First-principles data

Zr (space group P63/mmc), Co migration by the vacancy mechanism, on Zr's site, paired with a vacancy of Zr / r2SCAN / magnetic moment of Co in the lowest-energy state 1.70 μB / ΔV_rel (ground state) -22.4 Å³ / d_min(Co-Zr) in the lowest-energy configuration 2.81 angstrom
inward diffusion of H at the W(110) surface, the most weakly bound atom of an adsorbed layer of 15.8 H atoms/nm² (9 per cell), with the others left on the surface, from its most stable site on the surface to that up to 2.15 Å deep / rev-vdW-DF2 (remark: not checked against measurements; rough, as the saddle is mainly a motion of other atoms; the saddle leads to a state with another adatom moved) / shift in activation energy due to zero-point vibrations -0.01 eV / frequency factor at 300 °C 9.7e+12 s⁻¹
Si(100)-(2×1) with two F atoms per dimer, one at each end, surface F atom (bonded to Al of the adsorbate; 1.0 Å below the adsorbate-free surface's top heavy atom) beside reacted AlMe3 (split into C2H6AlF (with F from the slab, on F) and CH3 (on Si)), coverage 0.85 per nm² / PBEsol ΔSCF on r²SCAN+rVV10 geometries (remark: its lab check passed, but had no case like this; other products may be lower) / F 1s binding energy (referenced to the vacuum level of the adsorbate-free surface, calibrated to one measured line) 690.58 eV
Al(CH3)2F* → Al(CH3)2* + F* on Mo(321) / rev-vdW-DF2 / Al–F distance in the transition state, breaking bond 2.45 angstrom / ν_imag of the transition state (magnitude, slab frozen) 139 1/cm / q_Bader(ads) at the TS -0.41 e / ΔZPE‡ (forward) 0.00 eV
clean (001) surface of monoclinic HfO2, ordered monolayer of the phosphonic acid C2H7O3P (R-PO(OH)2 → RPO3H* + H*, R = ethyl, H* on a surface anion), 2.53 molecules per nm², 2 per cell / BEEF-vdW on rev-vdW-DF2 geometries (remark: not checked against measurements; protons moved, so the layer isn't quite the equation's product; includes a rearrangement of the surface) / energy change per molecule on reaction of the gas with the uncoated surface (negative if energy is released) -2.96 eV
zinc-blende AlAs (space group F-43m), interstitial F / HSE06 (remark: a lower state may be missing; this method missed its lab check) / q_max (stable charge states) 1 e / lowest stable charge state -1 e
fully strained (unrelaxed in-plane) epitaxial Rh layer on Mo(100), 1 monolayer / r²SCAN+rVV10 (remark: the slab's magnetism may be an artefact) / E_vac − EF 4.91 eV / d_min(first layer–Mo_sub) 2.56 angstrom / Bader partial charge per atom in the first layer -0.65 e / surface-layer spin moment per atom, magnitude, from Hirshfeld analysis 0.08 μB / d-band centre of the outermost atomic layer, referenced to the Fermi energy -2.19 eV
SbCl4 + Cl⁻ channel of DEA to gaseous SbCl5 / CCSD(T)//ωB97X-D3(BJ) (remark: not checked against measurements) / 0 K thermochemical threshold energy -0.99 eV